Computed values

optB88-vdW//rev-vdW-DF2 predicts that the surface reaction Mo((CH3)3CN)2Cl2(a) → Mo((CH3)3CN)2Cl(a) + Cl(a) on Mo(110) with a preadsorbed O density of 11.4 nm⁻² (1.75 nm² cell) (remark: the same calculation in rev-vdW-DF2 missed its lab check on clean surfaces' barriers; the layer has a lower arrangement that the search missed; the barrier may be too high, as the path starts above the reactants' lowest state; the layer rearranges into a higher form than its reference, and a lower one may exist; the clean surface's value is doubtful) has an energy of the transition state less that on the clean surface, both relative to the gas of 4.01 eV.

RPBE//rev-vdW-DF2 gives the reaction Rh(Me-amd)(CO)2* → Rh(Me-amd)(CO)* + CO* on Rh(111) precovered with 10.2 Si per nm² (1.57 nm² cell, Me-amd: N,N'-dimethylacetamidinate) (remark: the barrier may be too high, as the path starts above the reactants' lowest state; it binds differently on the clean surface) an energy of the transition state less that on the clean surface, both relative to the gas of -0.28 eV.

RPBE//rev-vdW-DF2 gives NH3* → NH2* + H* on Ru(10-15) with 2.4 Me-amd per nm² (1.69 nm² cell, Me-amd: N,N'-dimethylacetamidinate) (remark: the clean surface's cell may differ in width) an energy of the transition state less that on the clean surface, both relative to the gas of 1.05 eV.